formula; space group; system; functional; maximum PM-phase persistent d-shell moment [μB]; instantaneous d-shell moment (maximum over sites) [μB]
L12 Ni3Fe; Pm-3m; Al substituting for Fe, 1 in 8; PBEsol+DMFT; 2.584; 2.792